non-crystalline In-Ga oxide of metal composition In:Ga = 1:5, O atom (neighbours Ga at 1.79 Å (which has 3 O), Ga at 2.07 Å (5 O), In at 2.13 Å (4 O); 2.61 Å from the defect) at an O vacancy with one H 3.9 Å away (charge 0; as H on metal; the missing O was bonded to 1 In and 2 Ga; the metals nearest to the vacant site are Ga at 1.8 Å, In at 1.8 Å, Ga at 2.3 Å, In at 3.3 Å and Ga at 3.5 Å) | LAK on r²SCAN geometries (remark: a learned potential made the glass; this form is never the stable one in HSE06) | N<sub>s</sub>↑ − N<sub>s</sub>↓ in the atom's PAW sphere: 0.003 electrons | atomic p spin population (PAW sphere): 0.070 electrons
the reaction N2H4* → 2 NH2* on Ru(0001) precovered with 1.3 dmbd per nm², 1.59 nm² cell, dmbd: 2,3-dimethylbutadiene | rev-vdW-DF2 | N–N separation in the transition state of the bond undergoing scission: 1.84 Å | imaginary frequency of the transition state (magnitude, rigid slab): 438 cm^-1 | q<sub>Bader</sub>(ads) at the TS: -0.11 e | zero-point vibrational energy correction to the forward reaction barrier: -0.10 eV
SiH<sub>3</sub>Cl* → SiH<sub>3</sub>* + Cl* on Co/Si-terminated CoSi(100) with 1.9 (Cp) per nm² already adsorbed, surface cell area 1.56 nm² | harmonic transition-state theory on rev-vdW-DF2 (remark: this method missed its lab check on clean surfaces' barriers; it may split as it lands; the barrier may be too high, as the path starts above the reactants' lowest state) | log10 of the forward rate coefficient in s⁻¹ at 200 °C: 6.6 | log10 of the forward rate coefficient in s⁻¹ at 300 °C: 7.7 | log10 of the forward rate coefficient in s⁻¹ at 400 °C: 8.5
3C-silicon carbide (F-43m), Cu dopant on a C site, neutral defect with 3 unpaired electrons, concentration 1 × 10²⁰ cm⁻³, T = 300 K, RTA | PBEsol (partly with r²SCAN force constants) + T-matrix and Boltzmann transport (remark: the same calculation in r2SCAN missed its lab check; leaves out scattering by the defect's spin or reorientation; may not be converged in the phonon mesh; from a small supercell, whose images affect the defect strongly) | frequency below which phonons contribute 50% of κ<sub>L</sub>: 2.2 THz | MFP at the 50% point of the phonon thermal conductivity accumulation function: 1100 nm
ZnSe (F-43m) at a substitutional Na doping level of 6.9×10²⁰ cm⁻³ (Zn-site dopant fraction x = 3.12%), neutral dopants in a periodic supercell, undoped r2SCAN lattice parameters, without SOC | TASK on r²SCAN geometries (remark: not checked against measurements) | doped-to-undoped band velocity ratio at the Fermi surface, corrected for supercell band folding: 0.88 | spectral weight retained by the unfolded band at E<sub>F</sub>: 84 % | Na character of the band at the Fermi surface: 0.2 % | projection of the pristine host band onto the atom the dopant replaces, at the Fermi surface: 0.7 %
hexagonal gallium nitride, complex formed by a Mn dopant on a Ga site and a B dopant on a Ga site, charge -1, C1 symmetry, local vibrational mode: the 2nd highest of 7 | RPBE at r²SCAN's lattice (remark: may lie within the host's longitudinal optical band) | ν<sub>harm</sub>: 750 cm^-1
initially clean Rh(100) after adsorption of 10.5 N atoms per nm², removal of one surface atom as Rh(g), 1.15 nm² surface cell | rev-vdW-DF2//r²SCAN+rVV10 (remark: not checked against measurements; a rebuilt layer, which a real surface needn't reach; an upper bound; r2SCAN+rVV10's magnetism here may be an artefact) | minimum removal energy over the sites sampled, any ligands coming from the surface: 7.03 eV
initially adsorbate-free Si(111)-(2×2) with adatoms and rest atoms, bearing 5.9 adsorbed HF per nm², 1.53 nm² surface cell | r²SCAN+rVV10 (remark: a rebuilt layer, which a real surface needn't reach) | mean Bader charge per added fluorine atom bonded to 1 Si: -0.87 e | average F–Si distance for added F with 1 bonded Si neighbours: 1.581 Å
cubic boron arsenide, complex formed by H at an interstitial site and an As-site vacancy, charge +1, C3v symmetry, local vibrational mode: the 2nd highest of 3 found about its light atoms, a bend or wag of H across its bond to B, 2-fold degenerate | HSE06 at r²SCAN's lattice | harmonic vibrational frequency (64-site supercell, single k-point): 876 cm^-1
one Al adatom on O/W(110) (θ_O = 0.5 ML, 2×1 order, O in threefold hollows), including reactions with the surface | RPBE (remark: the same calculation in r2SCAN+rVV10 missed its lab check; it reacts with the surface, and a lower structure may well be missing) | adatom binding energy E<sub>b</sub>, free-atom reference (positive = bound): 2.68 eV
amorphous In-Ga-Zn oxide (In:Ga:Zn = 4:1:1), O atom (of a hydroxyl; neighbours In at 2.20 Å (which has 6 O), In at 2.21 Å (6 O), In at 2.38 Å (5 O); H at 0.967 Å; 0.97 Å from the defect) at interstitial H (charge +1; as a hydroxyl; nearest metals In at 2.6 Å, In at 2.7 Å, In at 2.7 Å, In at 3.0 Å and In at 3.1 Å) | HSE06 on r²SCAN geometries (remark: such values missed their lab check; a learned potential made the glass) | C_Q(¹⁷O): -6.43 MHz | EFG asymmetry parameter η: 0.58
V_O in a-In-Ga-Zn-O (In:Ga:Zn = 3:2:1), O site coordinated to 4 In, mean of 3 sites | HSE06 (remark: a learned potential made the glass; not checked against measurements) | lowest vacancy hopping barrier for a single hop in the +2 charge state: 0.42 eV
the gas-phase oxidative addition Ir(CH2CHCH2)(CO)3 + CH3CH2I → Ir(CH2CHCH2)(C2H5)I(CO)3 | ωB97X-D3(BJ) | molar reaction entropy Δ<sub>r</sub>S at T = 298 K and p = 1 bar: -169.5 J/(mol K) | change in zero-point energy on reaction: 4.7 kJ/mol
aqueous cleavage of the Si-Sb bond of Si(OH)3-SbH2 (a cluster model of antimony-doped silicon) by HF, explicit solvation by 3 further H2O, 1 mol dm⁻³ etchant, associative mechanism as an alternative to the lowest route found | r²SCAN-D4/SMD//B3LYP-D4 (remark: this method missed its lab check) | largest free energy barrier at 25 °C measured from the reactants or any preceding minimum: 46.5 kJ/mol
ZnF<sub>2</sub> (110), reaction Zn* + 2 F* + 2 Hacnac(g) → Zn vacancy + Zn(acnac)2(g) + 2 HF(g) (acnac = 4-iminopent-2-en-2-olate) at a top Zn atom (originally bonded to 5 F), 1.65 nm² surface cell | ωB97M-V//r²SCAN+rVV10 (remark: r2SCAN+rVV10 missed its lab check on which materials etch) | ΔE<sub>rxn</sub> per atom removed (overall reaction): 2.89 eV
near-interface Si dangling bond (back bonds: 2 Si, 1 O) in HfSiO<sub>4</sub> on Si(001), 0.7 Å into the Si from interface 1, the upper (001) face of Si against HfSiO4, total charge -1, reaction: Si-H + H in a bond of the channel → bare Si + H2 | HISS (remark: one path at one site in one model; the bonds that change differ from those named; the same calculation in HSE06 missed its lab check) | energy of the transition state relative to the neutral dangling bond alone, H2 in the gas and an electron at the conduction edge of Si: 0.66 eV | energy of the final state relative to the neutral dangling bond alone, H2 in the gas and an electron at the conduction edge of Si: 0.32 eV
non-crystalline Al<sub>2</sub>O<sub>3</sub> layer over a non-crystalline SiO<sub>2</sub> underlayer, Si atom (bonded to 4 O at 1.59 to 1.67 Å; 4.8 Å from the defect's centre; 1.3 Å into the amorphous SiO2 from the interface) at interstitial H (charge +1; 2.3 Å into the amorphous SiO2 from the interface) in a stack | PBEsol ΔSCF on HSE06 geometries (remark: atoms' shifts narrowly missed their lab check; one small model of the interface; includes a wider rearrangement of the stack; the frozen core made Si's shifts 12% too large in test molecules) | Si 2p core-level shift (CLS) referenced to the same atom in the defect-free cell: 0.32 eV | initial-state part of the defect-induced Si 2p BE shift (same atom, with vs. without the defect): 0.31 eV | final-state contribution to the Si 2p core-level shift relative to the same atom without the defect: 0.01 eV
reaction ZrCpCl3(g) + 7 Al(C2H5)3(g) → ZrAl3(s) + Al(C2H5)2Cp(g) + 3 AlCl(g) + 19 C2H4(g) + 19/2 H2(g) | r²SCAN+rVV10//rev-vdW-DF2 (remark: this method missed its lab check, putting depositions too far uphill) | ΔE<sub>el</sub> for the reaction: 24.61 eV | free energy change of the reaction at 200 °C, 1 bar of each gas: 6.69 eV | free energy change of the reaction at 300 °C, 1 bar of each gas: 3.54 eV | free energy change of the reaction at 400 °C, 1 bar of each gas: 0.42 eV
amorphous In-Ga-Zn oxide (In:Ga:Zn = 3:1:1), In atom (bonded to 5 O; 3.69 Å from the defect) at an O vacancy with one H 3.9 Å away (charge -1; as H on metal; the missing O was bonded to 2 In and 1 Zn; the metals nearest to the vacant site are Ga at 1.1 Å, Zn at 1.8 Å, Zn at 2.0 Å, In at 3.3 Å and Zn at 3.4 Å) | r2SCAN (remark: such values missed their lab check, which had only other elements; a learned potential made the glass; it may ionize in a larger cell; metals trap two of the electrons, and in HSE06 such forms are almost never as stable as charge +1) | C_Q(¹¹⁵In): -285 MHz | EFG asymmetry parameter η: 0.53
clean GaAs(110), adsorbed product of the step SiH3(NiPr2) → SiH3* + NiPr2*, adsorbate coverage of 0.74 per nm² | r²SCAN on r²SCAN+rVV10 geometries (remark: the product may have lower forms) | vacuum level with the adsorbate relative to that of the adsorbate-free surface: -0.31 eV
HfO<sub>2</sub> film on the Si(001) substrate, O atom (bonded to 2 Hf at 1.90 to 2.03 Å with an angle of 127°; 4.1 Å from the defect's centre; 2.4 Å into the amorphous HfO2 from the interface) at an O vacancy (charge +1; spin moment 1 μB; 3.2 Å into the amorphous HfO2 from the interface) in a stack | HSE06 (remark: one small model of the interface) | ground-state intrinsic atomic orbital (IAO) charge on the oxygen atom: -0.74 e
amorphous InGaZnO_x (In/Ga/Zn molar ratio 4/2/3), O atom (neighbours Ga at 1.80 Å (which has 4 O), Zn at 2.02 Å (5 O), In at 2.05 Å (5 O)), quenched, defect-free, sample ID 5, 1 eV broadening applied, energy calibrant: measured ZnO peak | r²SCAN with a full core hole (remark: not checked against measurements; a learned potential made the glass) | X-ray absorption cross-section σ at O K-edge peak 1 of 4: 0.69 Mb | O K-edge XANES peak height (absolute cross section, 2nd of 4 peaks): 0.68 Mb | O K-edge absorption cross section at the 3rd of 4 peaks: 0.86 Mb | O K-edge XAS peak cross-section (peak 4 of 4): 0.72 Mb
α-cristobalite SiO2(101) with 4.9 single silanols per nm², Ga atom (in C2H6GaN; bonded to N, and to 2 O of the surface) of the adsorbed product of the step O-Ga(NMe2)2* + H → O-Ga(NMe2)* + HNMe2 (earlier: Ga(NMe2)3 monomer binds at O-H and loses NMe2 as HNMe2), coverage 0.61 per nm² | HSE06 ΔSCF on r²SCAN+rVV10 geometries (remark: not checked against measurements; the product may have lower forms; about the mean of a spin-split line) | core-level Ga 2p3/2 binding-energy shift (relative to Ga bonded to 3 N in gaseous Ga(NMe2)3): 0.81 eV
unmodified titanium (0001), ordered monolayer of the amine C10H6F17N (R-NH2 → RNH2*, R = 1H,1H,2H,2H-perfluorodecyl), 3.37 molecules/nm², 1 per cell | rev-vdW-DF2 (remark: not checked against measurements; r2SCAN+rVV10's magnetism here may be an artefact; without spin, though the layer may be magnetic) | monolayer formation energy per molecule from the uncoated substrate and the vapor (negative values favorable): -1.81 eV | area-normalized reaction energy with respect to the uncoated substrate and the vapor (negative values favorable): -6.1 eV/nm²
low-density amorphous InGaZnO<sub>4</sub> (5.53 g/cm³), O atom (bonded to 2 Ga and 1 Zn; to 1 In, 2 Ga and 1 Zn without the defect; 1.48 Å from the defect) at an O vacancy (charge +2; the missing O was bonded to 1 In, 1 Ga and 2 Zn; nearest metals Zn at 1.5 Å, Ga at 2.3 Å, In at 2.4 Å, Ga at 3.2 Å and Zn at 3.3 Å) | LAK on r²SCAN geometries (remark: such values missed their lab check; a learned potential made the glass) | C_Q(¹⁷O): 4.34 MHz
CuAl2 (I4/mcm), randomly placed Cl atoms on Al sites, 11.9 per 100 lattice sites, or 18% of the Al sites | PBEsol (remark: the lattice partly rebuilt itself on relaxing; a cell changed shape, which a film might not allow) | r.m.s. atomic displacement √⟨u²⟩ relative to the lattice sites: 0.70 Å | maximum principal strain of any cell against the equal-volume ideal crystal, uncertainty up to 2 percentage points: 3.6 %
amorphous InGaZnO_x (In/Ga/Zn molar ratio 1/2/1), O atom (neighbours Ga at 1.85 Å (which has 3 O), Ga at 1.91 Å (4 O), Ga at 2.04 Å (5 O); 2.05 Å from the defect) at an O vacancy with one H 2.0 Å away (charge 0; as H on metal; the missing O was bonded to 2 Ga and 1 Zn; the metals nearest to the vacant site are Ga at 1.6 Å, Zn at 2.1 Å, Ga at 2.3 Å, Ga at 3.1 Å and Zn at 3.1 Å) | LAK on r²SCAN geometries (remark: not checked against measurements; a learned potential made the glass; this form is never the stable one in HSE06) | isotropic ¹⁷O hyperfine constant a<sub>iso</sub>: -37.1 MHz | ¹⁷O hyperfine coupling A<sub>xx</sub> (smallest-magnitude principal value): -28.4 MHz | ¹⁷O hyperfine coupling A<sub>yy</sub> (intermediate-magnitude principal value): -28.6 MHz | principal value of A(¹⁷O) with the largest magnitude: -54.2 MHz
aqueous oxidation of the Si-H bond of Si(CH3)3-H (a cluster model of hydrogen-rich SiC or SiCO) by HO2⁻, alternative to the lowest reaction path found, via single-step oxidation, 3 extra explicit waters, c(etchant) = 1 mol/L | DLPNO-CCSD(T)/CBS//B3LYP-D4 plus ωB97M-V/SMD solvation (remark: this method missed its lab check) | largest free energy barrier at 25 °C measured from the reactants or any preceding minimum: 99.8 kJ/mol
non-crystalline In-Ga oxide of metal composition In:Ga = 1:1, In atom (bonded to 6 O; 3.90 Å from the defect) at an O vacancy holding one H (charge +1; as H on metal; the missing O was bonded to 2 In and 1 Ga; nearest metals Ga at 1.7 Å, In at 2.2 Å, In at 2.3 Å, In at 3.6 Å and In at 3.7 Å) | LAK on r²SCAN geometries (remark: such values missed their lab check, which had only other elements; a learned potential made the glass) | C_Q(¹¹⁵In): -197 MHz
second intermediate in the aqueous cleavage of the B-O bond of B(OH)2-OSi(OH)3 (a cluster model of borosilicate glass) by HF, 1 further explicit water, etchant at 1 mol/L, associative path; at this point: adduct | ωB97M-V/SMD//B3LYP-D4 | WBI(B–O_leaving): 0.81 | intrinsic atomic orbital partial charge on the central boron atom: 0.98 e | IAO partial charge of the leaving oxygen atom: -0.92 e | B-F Wiberg bond order (new bond): 0.73
unmodified iridium (111), ordered monolayer of the phosphonic acid C12H24F3O3P (R-PO(OH)2 → RPO3H* + ½ H2, R = 12,12,12-trifluorododecyl), 3.93 molecules/nm², 1 per cell | BEEF-vdW on rev-vdW-DF2 geometries (remark: not checked against measurements; a thicker slab probably binds a little more strongly) | monolayer formation energy per molecule from the uncoated substrate and the vapor (negative values favorable): -1.63 eV
gas-phase ligand-exchange reaction MoCl<sub>4</sub> + GeH<sub>4</sub> → MoHCl<sub>3</sub> + GeH<sub>3</sub>Cl | ωB97X-D3(BJ) | entropy of activation at 298 K and 1 bar relative to the separated reactants on the triplet path: -137.5 J/(mol K) | ΔZPVE from separated reactants to the transition state on the triplet PES: 6.2 kJ/mol